{"formula": "Hf(NH2)2I2···NH3 precursor complex on the gas-phase protolysis pathway to Hf(NH2)3I + HI", "case": "singlet", "xc": "ωB97X-D3(BJ)", "Hf–I distance (bond broken in the reaction) [angstrom]": 2.74, "MBO of the Hf–I bond that breaks in the reaction": 0.95, "H–N distance (bond broken in the reaction) [angstrom]": 1.02, "MBO of the H–N bond that breaks in the reaction": 0.97, "Hf–N distance (bond formed in the reaction) [angstrom]": 2.45, "Mayer bond order (MBO) of the Hf–N bond created during the reaction": 0.32}